Simulation summary

r2SCAN+rVV10 gives BaAg2SiTe2Se2 (C2) a stiffness matrix element C46 of -1.5 GPa.

r2SCAN+rVV10 predicts that C14H7N4O12Rb (P-1) has a stiffness matrix element C45 of -0.6 GPa, a stiffness matrix element C46 of -0.9 GPa and a stiffness matrix element C56 of 1.5 GPa.

r2SCAN predicts that Y3RuIr2In2Sn (Amm2) has a stiffness matrix element C11 of 132 GPa, a stiffness matrix element C12 of 103 GPa, a stiffness matrix element C13 of 102 GPa, a stiffness matrix element C22 of 162 GPa, a stiffness matrix element C23 of 100 GPa and a stiffness matrix element C33 of 163 GPa.

r2SCAN gives Pt5Te4 (P21/c) a stiffness matrix element C11 of 185 GPa, a stiffness matrix element C12 of 114 GPa, a stiffness matrix element C13 of 84.5 GPa, a stiffness matrix element C22 of 146 GPa, a stiffness matrix element C23 of 104 GPa and a stiffness matrix element C33 of 182 GPa.

r2SCAN predicts that Sm2ZrS5 (Pnma) has a stiffness matrix element C11 of 122 GPa, a stiffness matrix element C12 of 70.1 GPa, a stiffness matrix element C13 of 48.8 GPa, a stiffness matrix element C22 of 171 GPa, a stiffness matrix element C23 of 63.3 GPa and a stiffness matrix element C33 of 147 GPa.

r2SCAN predicts that NbCrP (P-62m) has a stiffness matrix element C11 of 345 GPa, a stiffness matrix element C12 of 108 GPa, a stiffness matrix element C13 of 136 GPa, a stiffness matrix element C33 of 287 GPa and a stiffness matrix element C44 of 150 GPa.

r2SCAN gives YSbO4 (P-1) a stiffness matrix element C24 of -14.9 GPa, a stiffness matrix element C25 of -2.5 GPa, a stiffness matrix element C26 of 1.6 GPa, a stiffness matrix element C34 of -14.4 GPa, a stiffness matrix element C35 of -1.0 GPa and a stiffness matrix element C36 of -4.2 GPa.

r2SCAN+rVV10 predicts that C5H6O4S3 (C2/c) has a stiffness matrix element C46 of -3.0 GPa.

r2SCAN gives Mg8Pd2Si (C2/m) a stiffness matrix element C44 of 43.6 GPa, a stiffness matrix element C55 of 17.2 GPa, a stiffness matrix element C66 of 30.0 GPa, a stiffness matrix element C15 of -8.5 GPa, a stiffness matrix element C25 of 1.8 GPa and a stiffness matrix element C35 of 1.2 GPa.

r2SCAN gives Ag4P3Se4 (P-1) a stiffness matrix element C24 of -3.6 GPa, a stiffness matrix element C25 of -3.1 GPa, a stiffness matrix element C26 of 2.8 GPa, a stiffness matrix element C34 of -6.4 GPa, a stiffness matrix element C35 of -8.0 GPa and a stiffness matrix element C36 of -0.6 GPa.

r2SCAN+rVV10 gives K2S3 (Cmc21) a stiffness matrix element C44 of 11.4 GPa, a stiffness matrix element C55 of 15.7 GPa and a stiffness matrix element C66 of 14.7 GPa.

r2SCAN predicts that KB3H8 (P21/m) has a stiffness matrix element C11 of 18.4 GPa, a stiffness matrix element C12 of 6.4 GPa, a stiffness matrix element C13 of 10.9 GPa, a stiffness matrix element C22 of 31.2 GPa, a stiffness matrix element C23 of 5.6 GPa and a stiffness matrix element C33 of 18.8 GPa.